Computed values

[r²SCAN] Ru2Bi5O12 (C2/m, #12): maximum atomic magnetic moment μ_max = 1.24 μ_B, μ_0M_s = 0.00 T, energy of the lowest non-ferromagnetic order relative to the ferromagnetic state = -76 meV per magnetic atom